PbCoSiO4 (space group P63), temperature: 300 | Boltzmann equation in the hybrid HSE06 (remark: without scattering by spins) | orientationally averaged κ_ph at T = 300 K from the BTE with HSE06 force constants 1.04 W/m·K | lattice contribution to the thermal conductivity at 300 K, minimized over direction (Boltzmann equation, HSE06 hybrid functional) 1.03 W/m·K | HSE06 Boltzmann-transport lattice thermal conductivity anisotropy (highest/lowest direction) at 300 K 1.03
Cu6TiGeTa6O22 (space group R-3), temperature: 300 | Boltzmann equation in the hybrid HSE06 | orientationally averaged κ_ph at T = 300 K from the BTE with HSE06 force constants 1.46 W/m·K | lattice contribution to the thermal conductivity at 300 K, minimized over direction (Boltzmann equation, HSE06 hybrid functional) 1.43 W/m·K | HSE06 Boltzmann-transport lattice thermal conductivity anisotropy (highest/lowest direction) at 300 K 1.08 | HSE06 average phonon linewidth-to-frequency ratio at 300 K 6.7 % | relative coherence contribution to the lattice thermal conductivity at 300 K (HSE06) 51 %
CaCo2O4 (space group P21/m), temperature: 300 | Boltzmann equation in the hybrid HSE06 | orientationally averaged κ_ph at T = 300 K from the BTE with HSE06 force constants 31.75 W/m·K | lattice contribution to the thermal conductivity at 300 K, minimized over direction (Boltzmann equation, HSE06 hybrid functional) 15.48 W/m·K | HSE06 Boltzmann-transport lattice thermal conductivity anisotropy (highest/lowest direction) at 300 K 2.72 | mean relative phonon linewidth at 300 K (BTE, HSE06) 0.49 % | wave-like tunneling fraction of κ_L at 300 K from the Boltzmann transport equation with HSE06 1.01 %
SnGeSi4 (space group P-3m1), temperature: 300 | Boltzmann equation in the hybrid HSE06 | orientationally averaged κ_ph at T = 300 K from the BTE with HSE06 force constants 38.25 W/m·K | smallest principal value of the lattice thermal conductivity tensor at 300 K (HSE06) 15.71 W/m·K | κ_L,max/κ_L,min (HSE06, 300 K) 3.2 | HSE06 average phonon linewidth-to-frequency ratio at 300 K 0.3 % | wave-like tunneling fraction of κ_L at 300 K from the Boltzmann transport equation with HSE06 0.62 %
ThMgAsN (space group R-3m), temperature: 300 | Boltzmann equation in the hybrid HSE06 | orientationally averaged κ_ph at T = 300 K from the BTE with HSE06 force constants 7.25 W/m·K | smallest principal value of the lattice thermal conductivity tensor at 300 K (HSE06) 4.98 W/m·K | κ_L,max/κ_L,min (HSE06, 300 K) 1.7 | HSE06 average phonon linewidth-to-frequency ratio at 300 K 1.3 % | wave-like tunneling fraction of κ_L at 300 K from the Boltzmann transport equation with HSE06 1.49 %
Na2BaGa2O2N2 (space group P42/m), temperature: 300 | Boltzmann equation in the hybrid HSE06 | orientationally averaged κ_ph at T = 300 K from the BTE with HSE06 force constants 5.73 W/m·K | smallest principal value of the lattice thermal conductivity tensor at 300 K (HSE06) 3.62 W/m·K | κ_L,max/κ_L,min (HSE06, 300 K) 2.8 | HSE06 average phonon linewidth-to-frequency ratio at 300 K 1.4 % | wave-like tunneling fraction of κ_L at 300 K from the Boltzmann transport equation with HSE06 5.00 %
KYHf3CN4 (space group R3m), temperature: 300 | Boltzmann equation in the hybrid HSE06 | orientationally averaged κ_ph at T = 300 K from the BTE with HSE06 force constants 15.40 W/m·K | smallest principal value of the lattice thermal conductivity tensor at 300 K (HSE06) 3.48 W/m·K | κ_L,max/κ_L,min (HSE06, 300 K) 6.1 | HSE06 average phonon linewidth-to-frequency ratio at 300 K 1.0 % | wave-like tunneling fraction of κ_L at 300 K from the Boltzmann transport equation with HSE06 1.19 %
3R-CuAlO2, temperature: 300 | Boltzmann equation in the hybrid HSE06 | orientationally averaged κ_ph at T = 300 K from the BTE with HSE06 force constants 61.14 W/m·K | lattice contribution to the thermal conductivity at 300 K, minimized over direction (Boltzmann equation, HSE06 hybrid functional) 53.29 W/m·K | HSE06 Boltzmann-transport lattice thermal conductivity anisotropy (highest/lowest direction) at 300 K 1.44 | mean relative phonon linewidth at 300 K (BTE, HSE06) 0.83 % | wave-like tunneling fraction of κ_L at 300 K from the Boltzmann transport equation with HSE06 0.24 %; vs experimental value: thermal conductivity 3.5 W/(m K) (delafossite, 298 K, bulk material)